At the r2SCAN level, Ca2CoRh2Ir2B4 [Fmmm] shows a main component Vzz of the EFG tensor at Ir of 17.2 ×10²¹ V/m² and a quadrupole asymmetry parameter for iridium of 0.23.
At the r2SCAN level, the 189Os Mössbauer spectrum of BaScOsO6 [P312] shows a quadrupolar coupling constant at the Os nucleus of -22.33 mm/s, a main component Vzz of the EFG tensor at Os of -31.4 ×10²¹ V/m² and a quadrupole asymmetry parameter for osmium of 0.00.